Calculated properties

When the reaction Co(CO)2* + H2 → Co(CO)(H2)* + CO on amorphous SiO2 with 4.1 OH per nm², carrying the product of O-H* + CoCp(CO)2 → O-Co(CO)2* + CpH (1.45 nm² cell, gas at 10 Pa) is calculated with transition-state theory on optB88-vdW//r²SCAN+rVV10 (remark: not checked against measurements; a lower path may exist; no saddle was found; one patch of a glass that a learned potential made; the precursor's own reaction is doubtful; the slab has a lower form), the log10 of the reaction probability per collision (250 °C) is -13.6.

We ran transition-state theory on r²SCAN+rVV10 on the reaction [C5H7O2]* + Mo(C6H6)2 → [C5H7O2]Mo(C6H6)* + C6H6 at a full inhibitor layer of acetylacetone (enol) (bound by Hacac → C5H7O2* + ½ H2; 3.4 per nm²), less one molecule per cell, on bare TiN(100) (1.78 nm² cell, gas at 10 Pa) (remark: not checked against measurements; a structure isn't fully relaxed; the top may be a constrained point on the way into the layer; with estimated vibrations) and found that its log10 of the reaction probability per collision (250 °C) is -12.0.

When the reaction MoF6 → MoF6* (between the inhibitors) at a full inhibitor layer of trimethoxy(propyl)silane (bound by Si(nPr)(OMe)3 → SiC5H13O2* + CH2O* + ½ H2; 2.0 per nm²) on pristine Mo(110) (1.54 nm² surface unit cell, gas-phase pressure of 10 Pa) is calculated with transition-state theory on optB88-vdW//r²SCAN+rVV10 (remark: not checked against measurements; from a constrained structure, not a true saddle; the top may be a constrained point on the way into the layer; with estimated vibrations), the log10 of the reaction probability per collision (400 °C) is 0.0.

When the reaction C4H7O2* + H2O → nPrCOOH + OH* at a full inhibitor layer of butanoic acid (bound by nPrCOOH + OH* → C4H7O2* + H2O; 5.0 per nm²) on a-HfO2 slab with 6.7 surface OH per nm² (1.19 nm² surface unit cell, gas-phase pressure of 10 Pa) is calculated with transition-state theory on optB88-vdW//r²SCAN+rVV10 (remark: r2SCAN+rVV10 missed its lab check on layers' densities and losses; one patch of a glass that a learned potential made; the products lie above the transition state; the saddle covers only an earlier part of the step; the saddle may be that of another motion; the top comes before the co-reactant splits; with estimated vibrations), the log10 of the reaction probability per collision (250 °C) is -10.5.

When the reaction Ru(chd)(CO)2* + H2 → Ru(chd)(CO)2(H2) (which leaves the surface) on amorphous MoO3 with 4.1 OH per nm² (a model of molybdenum's native oxide), carrying the product of Ru(chd)(CO)3 → Ru(chd)(CO)2* + CO (1.46 nm² cell, gas at 10 Pa) is calculated with transition-state theory on rev-vdW-DF2//r²SCAN+rVV10 (remark: not checked against measurements; a spin crossing wasn't calculated; no saddle was found; one patch of a glass that a learned potential made; the barrier from the intact adsorbed state is unknown; the precursor's own reaction is doubtful), the log10 of the reaction probability per collision (250 °C) is -8.5.

When the reaction O-H* + HfCp(NMe2)3 → O-Hf(C5H5)(NMe2)2* + HNMe2 (HfCp(NMe2)3 = (cyclopentadienyl)tris(dimethylamido)hafnium) on hydroxylated rutile SnO2(110), with 4.7 terminal OH and 4.7 bridging OH per nm² (1.29 nm² surface unit cell, gas-phase pressure of 10 Pa) is calculated with transition-state theory on optB88-vdW//r²SCAN+rVV10 (remark: r2SCAN+rVV10 missed its lab check on sticking probabilities; an upper limit; no saddle was found; sensitive to the slab's thickness), the log10 of the reaction probability per collision (250 °C) is 0.0.

We ran transition-state theory on r²SCAN+rVV10 on the reaction Hf(OtBu)4 → C16H35HfO4* + H* (by C-H scission, on the surface's metal atoms; Hf(OtBu)4 = tetrakis(tert-butoxo)hafnium) on (0001) face of ruthenium with atomic oxygen adsorbed in one of every four hcp hollows (2×2 periodicity) (1.76 nm² surface unit cell, gas-phase pressure of 10 Pa) (remark: this method missed its lab check on sticking probabilities; with estimated vibrations) and found that its log10 of the reaction probability per collision (250 °C) is 0.0.

We ran transition-state theory on rev-vdW-DF2//r²SCAN+rVV10 on the reaction [C6H6N]* + Cu(hfac)2 → hfac* + [C6H6N]Cu(hfac) (Cu(hfac)2 = bis(hexafluoroacetylacetonato)copper) at a full inhibitor layer of aniline (bound by aniline → C6H6N* + ½ H2; 5.4 per nm²), less one molecule per cell, on pristine Cu(111) (1.48 nm² surface unit cell, gas-phase pressure of 10 Pa) (remark: not checked against measurements; a surface atom is drawn up, over an unknown barrier; no saddle was found; the products lie above the transition state; with estimated vibrations) and found that its log10 of the reaction probability per collision (250 °C) is -20.4.